Calculations on the reaction O-Hf(NEtMe)3* + AcOH → O-Hf(NEtMe)2(OAc)* + HNEtMe (co-reactant's ligand exchange; following O-H* + Hf(NEtMe)4 → O-Hf(NEtMe)3* + HNEtMe; the grafted Hf is bonded to one O and one OH of the surface) on α-cristobalite SiO2(101) surface with a single-silanol density of 4.9 nm⁻² (periodic surface cell, 1.63 nm²) with ωB97M-V//r2SCAN+rVV10 (remark: not checked against measurements) yield an adsorption energy of the reactant before it reacts (negative values mean binding) of -0.85 eV and a reaction energy at the most stable site found, from separated reactants to separated products of -1.24 eV.
With r2SCAN+rVV10, we obtain for the etch step (*Ge)(*Si)SiF2 + HF(g) → (*Si)SiF3 + *GeH (HF breaking the Si-Ge back bond; once the site has reacted with 1 F2; Ge in place of one of the site's Si neighbours) on Si(100)-(2×1):F with one F on each dimer atom (1.18 nm^2 surface supercell) (remark: not checked against measurements) a ΔE_ads before reaction (negative if bound) of -0.37 eV and a product energy with respect to the separated reactants of -1.18 eV.